Calculated properties

compound, symmetry, case, method, remark, ⟨v_F⟩ [10⁵ m/s]
HfTaInAl, "P4mm, tetragonal", -, TM, doubtful, 4.147
ordered AlSb0.5As0.5, "P4/mmm, tetragonal", under uniaxial strain of -1.2% in the [110] direction, LDA, doubtful, 6.237
Hf2TiRh, "P4/mmm, tetragonal", keeping the Hf2ZrRh lattice, r2SCAN, doubtful, 2.589
TiZn3, "P4/mmm, tetragonal", -, r2SCAN, doubtful, 5.276
InSn, "P4/mmm, tetragonal", -, PBEsol, doubtful, 10.68
dititanium carbide, "P-3m1, trigonal", -, r²SCAN-L, doubtful, 2.475
CaZrIr2, "P4/mmm, tetragonal", "(001) biaxial strain, ε = -3%", LDA, doubtful, 6.813
CaGe, Cmcm, "+3% biaxial strain in the (001) plane, other dimensions held", HSE06, doubtful, 4.096